DFT results

## wolframite-type zinc tungsten oxide, Cu-for-Zn substitution (Cu_Zn), 1 out of 4
MS2 results
net μ_spin per cell: 1 μ_B
highest spin magnetic moment among all atomic sites: 0.723 μ_B